Computed values

Ta₄Mo₂RuCo [R-3m, No. 166] was studied in DFT-PBEsol, where its DOS within ~0.2 eV of EF equals 0.475 states/eV per atom, its spin polarisation of the electronic states near the Fermi level equals 43.42 % and its maximum spin magnetic moment on a single atom equals 1.028 μB.

Within r2SCAN+rVV10, Ni₂In₃ [P-3m1, No. 164] ((0001) in-plane biaxial strain of -1%) is found to have a DOS within ~0.2 eV of EF of 0.323 states/eV per atom.

Within rVV10, Fe₂PdMn [P3m1, No. 156] (under biaxial strain of +2% in the (0001) plane, other dimensions fixed) (remark: not the ground state; doubtful) is found to have a DOS within ~0.2 eV of EF of 1.320 states/eV per atom, an avg. Fermi velocity vF of 2.341 10⁵ m/s, a spin polarisation of the electronic states near the Fermi level of -27.36 %, a maximum spin magnetic moment on a single atom of 2.589 μB, a strain energy per atom of -3.908 meV per atom and a mean in-plane stress σ∥ (positive = tensile) of 3.424 GPa.

Within DFT-PBE, CoNbO₄ [Cmmm, No. 65] is found to have a DOS within ~0.2 eV of EF of 0.348 states/eV per atom.

CuNiSb2 [P-3m1] was studied in DFT-PBE, where its DOS within ~0.2 eV of EF equals 0.392 states/eV per atom and its avg. Fermi velocity vF equals 7.112 10⁵ m/s.

Ag₃Cu₃Sn₂ [Pmm2, No. 25] ((001) in-plane biaxial strain of +1%) was studied in DFT-r2SCAN, where its DOS within ~0.2 eV of EF equals 0.254 states/eV per atom and its mean in-plane stress σ∥ (positive = tensile) equals 1.030 GPa.

Within RPBE, ZnZrO₃ [Pm-3m, No. 221] (P = 6 GPa) (remark: doubtful) is found to have a DOS within ~0.2 eV of EF of 0.198 states/eV per atom.

Within DFT-PBE, HfTiN [Pmn21] (-1.6% uniaxial strain along [010]) is found to have a DOS within ~0.2 eV of EF of 0.481 states/eV per atom.

Within DFT (LDA), CoPt2NiSi4 [Pm] (on the lattice of CoPt2NiGe4) is found to have a DOS within ~0.2 eV of EF of 0.369 states/eV per atom.

Within revTPSS, Ga₃SbN₄ [Amm2, No. 38] is found to have a DOS within ~0.2 eV of EF of 0.227 states/eV per atom.

Fe₂CoNi [P2/m, No. 10] was studied in WC, where its DOS within ~0.2 eV of EF equals 0.971 states/eV per atom, its avg. Fermi velocity vF equals 2.629 10⁵ m/s, its spin polarisation of the electronic states near the Fermi level equals -65.04 % and its maximum spin magnetic moment on a single atom equals 2.628 μB.

HfZr [P-6m2] was studied in PW91, where its DOS within ~0.2 eV of EF equals 0.888 states/eV per atom and its avg. Fermi velocity vF equals 3.248 10⁵ m/s.

Within WC, GaSb [I-4m2, No. 119] (P = 0.5 GPa) is found to have a DOS within ~0.2 eV of EF of 0.391 states/eV per atom and an avg. Fermi velocity vF of 11.97 10⁵ m/s.

AgCu4Al5 [C2/m] (+1.2% uniaxial strain along [010]) was studied in PBE+D3(BJ), where its DOS within ~0.2 eV of EF equals 0.212 states/eV per atom, its strain energy per atom equals 0.959 meV per atom and its uniaxial stress σ (positive in tension) equals 1.906 GPa.

beta-Mo₂N ((001) in-plane biaxial strain of +3.6%) was studied in DFT-PBEsol, where its DOS within ~0.2 eV of EF equals 0.666 states/eV per atom, its strain energy per atom equals 46.12 meV per atom and its mean in-plane stress σ∥ (positive = tensile) equals 16.49 GPa.

Within DFT-PBE, RuCoPdNi [Pmmm, No. 47] is found to have a DOS within ~0.2 eV of EF of 1.309 states/eV per atom, a spin polarisation of the electronic states near the Fermi level of -17.26 % and a maximum spin magnetic moment on a single atom of 1.828 μB.